[r2SCAN] Au7Sn2C (space group Cmce, no. 64): formation energy from the elements = 0.04 eV per atom
[r2SCAN+rVV10] GaSn2Sb (space group I-42m, no. 121): magnetization M = 0.00 μB per atom
[r2SCAN] Lu2NiIn2Sn4 (space group Cmmm, no. 65): formation energy from the elements = -0.39 eV per atom
[rev-vdW-DF2] PdSiS3 (space group Cmmm, no. 65): average volume per atom = 20.9 A^3/atom
[r2SCAN+U] Mn2MoO4 (space group Fd-3m): average volume per atom = 12.2 A^3/atom
[r2SCAN] beta-SrBr2 (space group Fm-3m): formation energy from the elements = -2.41 eV per atom [lab value: SrBr2 (P4/n): formation enthalpy = -717.6 kJ/mol (298 K)]
[r2SCAN] Cu2PtSi (space group P2_1/m, no. 11): average volume per atom = 13.2 A^3/atom
[r2SCAN] NbO2 (space group P2_1/c, no. 14), element: Li: mean binding energy of lithium atoms in the host's interstices = 1.04 eV, average lithium insertion voltage = 1.04 V, volume increase of the Li-filled structure relative to the unfilled host = 5.4 %, incorporated Li content x (atoms/f.u.) = 0.5, decomposition energy after filling with lithium (negative if stable) = 146 meV per atom